Simulation summary

We ran MACE-MPA-0 (machine-learned potential) on Ni4Co5Rh [P3m1] (-2.25% biaxial strain in (0001), no Poisson relaxation) and found that its strain energy per atom is 19.80 meV atom⁻¹ and its average of the two in-plane principal stresses (tension taken as positive) is -13.32 GPa. We ran r2SCAN+D3(BJ) on ruthenium tetraoxide [C2/c] (+2% equibiaxial strain in (001)) and found that its strain energy per atom is 0.731 meV atom⁻¹ and its average of the two in-plane principal stresses (tension taken as positive) is 0.613 GPa. We ran GGA-PBEsol on ordered InBr0.8I0.2 [C2/m] (+1.2% shear deformation between [001] and [010]) and found that its strain energy per atom is 0.144 meV atom⁻¹ and its shear stress is 0.172 GPa. We ran GGA-PBEsol on CdPb4Te5 [I4/mmm] (+1% equibiaxial strain in (001)) and found that its strain energy per atom is 2.269 meV atom⁻¹ and its average of the two in-plane principal stresses (tension taken as positive) is 1.142 GPa. When Ga4AlN2As3 [R3m] (+2% uniaxial strain along [1-100]) is calculated with SevenNet-l3i5 (machine-learned potential), the strain energy per atom is 1.125 meV atom⁻¹ and the stress along the uniaxial loading direction (positive for tension) is 0.801 GPa. When Ag5Cu [Cmmm] (+3% biaxial strain in (001), no Poisson relaxation) is calculated with SevenNet-l3i5 (machine-learned potential), the strain energy per atom is 18.17 meV atom⁻¹ and the average of the two in-plane principal stresses (tension taken as positive) is 5.239 GPa. We ran MACE-MPA-0+D3(BJ) (machine-learned potential) on ordered W0.25Mo0.75Se2 [P-6m2] (-2% equibiaxial strain in (0001)) and found that its strain energy per atom is 11.45 meV atom⁻¹ and its average of the two in-plane principal stresses (tension taken as positive) is -4.689 GPa. When Sc5Ag4Zn [P4/mmm] (-1.5% uniaxial strain along [110]) is calculated with GGA-PBEsol (remark: doubtful), the strain energy per atom is 1.199 meV atom⁻¹. We ran PET-MAD-S 1.6 (machine-learned potential) on Sc2MgGe2 [P4/mbm] (+1.5% shear deformation between [001] and [110]) and found that its strain energy per atom is 0.951 meV atom⁻¹ and its shear stress is 1.050 GPa. We ran PET-MAD-S 1.6+D3(BJ) (machine-learned potential) on AlScYLaO6 [R3] (-1.5% axial strain in the [11-20] direction) and found that its strain energy per atom is 2.031 meV atom⁻¹ and its stress along the uniaxial loading direction (positive for tension) is -3.449 GPa. When NaCl-type gallium mononitride (-1.5% equibiaxial strain in (110)) is calculated with N12, the strain energy per atom is 6.276 meV atom⁻¹ and the average of the two in-plane principal stresses (tension taken as positive) is -8.036 GPa. When Sn4SiCGe4 [P1] (-0.5% equibiaxial strain in (001)) is calculated with r²SCAN, the strain energy per atom is 0.606 meV atom⁻¹ and the average of the two in-plane principal stresses (tension taken as positive) is -0.718 GPa.